Calculated properties

Ca2Pd2Ag (C2/c)
functional: PBEsol
E_f: -0.6 eV atom⁻¹

PdAu5Ni4 (Cmmm)
functional: PBEsol
magnetic moment: 0.2 μB/atom